Calculated properties

Q: What does r2SCAN+rVV10 give for the reaction Si-O + NH3 → Si-NH2 + H-O of one molecule with one Si-O bond in amorphous SiO2 (at one 1.63 Å bond picked for a low transition state, with the attacked Si bonded to 4 O, and the leaving O to 2 Si at an angle of 143° to the bond, in the product) (remark: a learned potential made the glass)?
A: The leaving-group distance d(Si–O_lg) at the attacked Si is 3.15 Å, the distance of the molecule's nitrogen atom from the attacked silicon atom is 1.71 Å, the N(molecule)–H(transferred) distance is 1.79 Å and the distance of the transferred hydrogen atom from the leaving oxygen atom is 0.99 Å.